* interstitial molecular O2 in low-density amorphous InGaZnO4 (ρ = 5.53 g/cm³), charge 0, as a triplet O2 molecule, with O bonded to no metal, and O bonded to no metal: DFT (r2SCAN) (remark: a learned potential made the glass) O-O bond length 1.205 Å, highest harmonic wavenumber of the defect's atoms, with the host held 1598 cm-1, mean Bader charge of that O -0.03 e
* wurtzite AlN alloyed with Be and Ge at 12.5% and 12.5% of the cation sites, respectively, stress-free, one quasi-random Al36Be6Ge6N48 cell: DFT (r2SCAN) (remark: the same calculation in HSE06 missed its lab check) theoretical band gap (counting any defect levels) 3.41 eV
* Si0.5Ge0.5(100)-(2×1) at 1 ML H coverage (one H on each dimer atom), band of the torsion of CH3 bonded to N (mixed with the skeletal bend at Hf bonded to three N and Si; motion of the slab's own bonds; 4 modes per cell) at the reacting site after the step Si-H* + Hf(NMe2)4 → Si-Hf(NMe2)3* + HNMe2, 1.2 nm² cell: DFT-PBEsol (remark: one random arrangement of the alloy; the product may have lower forms) harmonic wavenumber (intensity-weighted mean) 296 cm-1
* HfZrO4 (space group Cmmm), Au on Hf's site: DD-RSH-CAM distance from the Au atom to its nearest neighbour, O (charge +1) 1.99 Å, displacement of the Au atom from the lattice site (charge +1) 0.01 Å, distance from the Au atom to its nearest neighbour, O (charge -1) 2.01 Å, displacement of the Au atom from the lattice site (charge -1) 0.00 Å, distance from the Au atom to its nearest neighbour, O (charge -2) 2.17 Å, displacement of the Au atom from the lattice site (charge -2) 0.00 Å
* an O vacancy with added N near the interface of amorphous SiO2 on amorphous InGaZnO4 (model 2), 0.5 Å into the amorphous InGaZnO4 from interface 2: DFT (r2SCAN) (remark: one site in one model; the defect moves or rebonds away from this site; a lower structure may be missing; not checked against measurements) binding energy (positive if bound) relative to a free N atom (Fermi level at mid-gap of amorphous InGaZnO4) 2.05 eV, binding energy (positive if bound) relative to a free N atom (Fermi level at the CBM of amorphous InGaZnO4) 4.31 eV
* gaseous SnMe(NMe2)3, name: tris(dimethylamido)(methyl)tin: ωB97X-D3(BJ) zero-point energy 7.695 eV
* amorphous phase of In-Ga-Zn-O with 2:1:2 cation stoichiometry, O atom (bonded to 1 In and 2 Zn; 2.31 Å from the defect) at interstitial H (charge +1; as a hydroxyl; nearest metals Zn at 2.5 Å, Zn at 2.6 Å, In at 2.8 Å, Zn at 2.9 Å and Zn at 3.0 Å): HSE06 on r2SCAN geometries (remark: such values missed their lab check; a learned potential made the glass) quadrupole coupling C_Q of ¹⁷O 3.25 MHz
* gas-phase electron-impact dissociative ionization e + TiClBr2 → TiBr2⁺ + Cl + 2e: PBE0-D3(BJ)//ωB97X-D3(BJ) (remark: not checked against measurements) thermochemical threshold energy at 0 K 12.38 eV
* gas-phase dissociative ionization e⁻ + SiCl3(NHMe) → SiCl3⁺ + NHMe + 2 e⁻: PBE0-D3(BJ)//ωB97X-D3(BJ) (remark: not checked against measurements) thermochemical threshold energy at 0 K 12.18 eV
* MoOBr3* decomposition to MoOBr2* + Br* over Mo/N-terminated β-Mo2N(001): r2SCAN+rVV10//rev-vdW-DF2 (remark: the same calculation in rev-vdW-DF2 missed its lab check) activation barrier from the adsorbed reactant 0.20 eV
* 2×1-reconstructed Si(100) with both atoms of each dimer terminated by one Cl apiece, PH3 adsorbed, 1.18 nm² cell, gas at 10 Pa: transition-state theory on optB88-vdW//r2SCAN+rVV10 (remark: not checked against measurements) log10 of the equilibrium fractional coverage by the intact molecule, ignoring reactions (250 °C) -7.9
* aqueous cleavage of the Si-O bond of Si(OH)F2-OSiH3 (a cluster model of SiO2) by water (helped by NH4⁺), 3 further explicit waters, etchant at 1 mol/L, associative path: LC-ωPBE-D3(BJ)/SMD//B3LYP-D4 (remark: this method missed its lab check) Gibbs energy of the reactant complex relative to the separated reactants (25 °C) 18.9 kJ/mol, Gibbs energy of the first transition state relative to the separated reactants (Si-O forms, 25 °C) 41.6 kJ/mol, Gibbs energy of the first intermediate relative to the separated reactants (adduct, 25 °C) 28.7 kJ/mol, Gibbs energy of the second intermediate relative to the separated reactants (adduct, 25 °C) 33.8 kJ/mol, Gibbs energy of the third intermediate relative to the separated reactants (adduct, 25 °C) 49.1 kJ/mol, Gibbs energy of the product complex relative to the separated reactants (25 °C) 26.9 kJ/mol
* RuH2(PF3)* → RuH(PF3)* + H* on Ru(0001): r2SCAN+rVV10//rev-vdW-DF2 (remark: this method puts whole depositions too far uphill; a bond is so stretched that an adsorbate may be little more than its pieces; a ligand is bound by another atom than usual) reaction energy (each species adsorbed separately) -0.68 eV
* free-standing monolayer 1H-WSe2 with one Se vacancy in the upper face, in a periodic sheet of 80 atoms: r2SCAN+rVV10 highest filled level relative to the vacuum (upper face) -5.37 eV, lowest empty level relative to the vacuum (upper face) -4.03 eV
* MeCp/Ir(211) adlayer, 1.09 nm² cell: optB88-vdW//rev-vdW-DF2 (remark: not checked against measurements; a forced packing, past saturation) mean formation energy per adsorbate (3.7 per nm², against CH4(g) and H2(g)) 4.82 eV
* an isolated pair of neutral Co and Lu atoms, lowest electronic state found, relative to the separate atoms: scalar-relativistic r2SCAN (remark: not checked against measurements) interaction energy (0.3 Å apart) 10472.9 eV, interaction energy (0.35 Å apart) 6931.3 eV, interaction energy (0.4 Å apart) 4666.8 eV, interaction energy (0.45 Å apart) 3228.6 eV, interaction energy (0.5 Å apart) 2297.5 eV, interaction energy (0.6 Å apart) 1227.5 eV
* clean α-Al2O3(0001), C atom (bonded to 3 H and Si; one of 3 alike) of intact adsorbed SiMe3(NMe2), coverage 0.73 per nm²: r2SCAN+rVV10 bond length C-H 1.09 Å, bond length C-Si 1.86 Å, height above the adsorbate-free surface's top heavy atom 3.0 Å
* diamond (C), Si_C–N_C pair, charge -1, atom: C with 3 C at 1.52 to 1.53 Å and 1 Si at 1.81 Å, 1.8 Å from the defect: r2SCAN ΔSCF (remark: such values missed their lab check) core-level C 1s binding-energy shift (relative to the perfect crystal) -2.23 eV, initial-state part of the C 1s shift (relative to the perfect crystal) -2.26 eV, final-state (screening) part of the C 1s shift (relative to the perfect crystal) 0.03 eV
* SiClF3(a) → SiF3(a) + Cl(a) on the Si-terminated (112) face of the tetragonal polymorph of WSi2: optB88-vdW//rev-vdW-DF2 (remark: the same calculation in rev-vdW-DF2 missed its lab check) activation barrier from the adsorbed reactant 0.50 eV, energy of the transition state relative to the gas-phase reactant 0.14 eV
* β-Si3N4, C_N–C_N pair, charge -1, spin 1/2, on the N site with 3 Si at a mean 1.73 Å and the N site with 3 Si at a mean 1.73 Å, about C3h symmetry, nucleus: Si with 3 N at 1.74 to 1.76 Å and 1 C at 1.78 Å, 1.78 Å from the atom with the most spin, mean of 6 alike: hybrid DFT (HSE06) (remark: this charge is never the stable one; the isotropic part lacks core polarization) principal ²⁹Si hyperfine value (smallest in size) 18.5 MHz, principal ²⁹Si hyperfine value (middle in size) 23.0 MHz, principal ²⁹Si hyperfine value (largest in size) 23.7 MHz
* gaseous Ir(CO)(N2)⁻, singlet, anion of: carbonyl(dinitrogen)iridium: ωB97X-D3(BJ) Ir-C distance 1.809 Å, Ir-N distance (center to ligand) 1.906 Å, C-Ir-N angle 146 degrees
* InP, Mo_In, charge +1, 2 unpaired electrons, no free-carrier scattering, 1e20 defects/cm³: HSE06 (partly with r2SCAN force constants) + T-matrix and Boltzmann transport (remark: the same calculation in r2SCAN missed its lab check on dopants that give free carriers; the defect's scattering is probably a little low; leaves out scattering by the defect's spin or reorientation) lattice thermal conductivity at 200 K 57.2 W/(m K), lattice thermal conductivity at 400 K 30.8 W/(m K), lattice thermal conductivity at 600 K 20.5 W/(m K)
* Nb2N (space group P-31m), Ni migration by the interstitial mechanism: optB86b-vdW on r2SCAN geometries (remark: not checked against measurements) migration barrier (within the (001) plane) 1.50 eV, migration barrier (in all three dimensions) 2.61 eV, solution energy at the highest saddle (against bulk Ni) 4.46 eV
* a-InGaO (In:Ga = 2:1), O atom (bonded to 2 In and 2 Ga; to 3 In and 1 Ga without the defect; 3.42 Å from the defect) at an O vacancy (charge 0; the missing O was bonded to 3 In and 1 Ga; nearest metals In at 1.7 Å, In at 2.0 Å, Ga at 2.2 Å, In at 2.7 Å and Ga at 3.3 Å): DFT (r2SCAN) (remark: not checked against measurements; a learned potential made the glass; includes a lasting rearrangement of the glass; with the core hole its sign may differ) initial-state O 1s binding-energy shift (relative to its element's mean in the defect-free film) 0.42 eV, initial-state O 1s binding-energy shift (relative to the same atom without the defect) 0.51 eV
* a-TiO2 with a surface OH coverage of 4.1 per nm², reaction O-H* + Ru(EtCp)2 → O-Ru(EtCp)* + EtCpH (Ru(EtCp)2 = bis(ethylcyclopentadienyl)ruthenium) at a full inhibitor layer of ethanol (bound by EtOH + OH* → C2H5O* + H2O; 4.1 per nm²), less one molecule per cell,, 1.46 nm² cell: rev-vdW-DF2//r2SCAN+rVV10 (remark: not checked against measurements; one patch of a glass that a learned potential made) reaction energy (from the separated reactants to the adsorbed products) 0.67 eV
* SrHg2 (space group Imma), r2SCAN structure, axes a < b < c: LAK + Boltzmann transport with a constant mean free path (remark: not checked against measurements) transverse orbital magnetoresistance Δρ/ρ (averaged over three axes, with field times mean free path at 100 T nm) 3.1 %, transverse orbital magnetoresistance Δρ/ρ (averaged over three axes, with field times mean free path at 1000 T nm) 63 %, longitudinal orbital magnetoresistance Δρ/ρ (averaged over three axes, with field times mean free path at 100 T nm) 1.3 %, longitudinal orbital magnetoresistance Δρ/ρ (averaged over three axes, with field times mean free path at 1000 T nm) 22 %
* the gas-phase dissociation Mo(NMe2)2 → Mo(NMe2) + NMe2: B2GP-PLYP-D3(BJ)//ωB97X-D3(BJ) (remark: not checked against measurements) bond dissociation energy at 0 K 3.32 eV
* gas-phase dissociative ionization e⁻ + ZnEt(OH) → ZnEt⁺ + OH + 2 e⁻: CCSD(T)//ωB97X-D3(BJ) (remark: not checked against measurements) thermochemical threshold energy at 0 K 11.41 eV
* gas-phase dissociative electron attachment e⁻ + CrO2Me2 → CrO2Me⁻ + CH3: CCSD(T)//ωB97X-D3(BJ) (remark: not checked against measurements; some of this molecule's thresholds have a large triples correction) thermochemical threshold energy at 0 K -0.05 eV
* PdSi (space group Pnma), Pd_i: DFT-PBEsol (remark: the same calculation in r2SCAN missed its lab check on diffusion in compounds) migration barrier (along a) 1.60 eV, activation energy of diffusion, formation plus migration (along a, stoichiometric crystal at 300 °C) 3.63 eV, migration barrier (along b) 1.34 eV, activation energy of diffusion, formation plus migration (along b, stoichiometric crystal at 300 °C) 3.37 eV, migration barrier (along c) 1.60 eV, activation energy of diffusion, formation plus migration (along c, stoichiometric crystal at 300 °C) 3.63 eV
* Si(001)-(2×1)-H surface in which the nearest equivalent top-layer site not bonded to the reaction site holds one As atom, reaction H* + H* → H2(g) (recombinative desorption) at neighbouring atoms of two dimers in one row (Si-H and Si-H), no H on As, 2.36 nm² cell: transition-state theory on r2SCAN+rVV10 (remark: this method missed its lab check on barriers) log10 of the rate constant of crossing the barrier in s⁻¹ (400 °C) -3.2, log10 of the rate constant of crossing the barrier in s⁻¹ (600 °C) 0.8, log10 of the rate constant of crossing the barrier in s⁻¹ (800 °C) 3.3, log10 of the rate constant of crossing the barrier in s⁻¹ (1000 °C) 5.0
* one Cu atom on free-standing monolayer h-BN with a 21.8° tilt boundary of pentagons and heptagons, with N-N bonds, where it lands from above, in a periodic sheet of 96 atoms: HSE06+rVV10 on r2SCAN+rVV10 geometries (remark: the cell has a second, opposite boundary) highest filled level relative to the vacuum (on the atom's side) -4.13 eV, lowest empty level relative to the vacuum (on the atom's side) -2.28 eV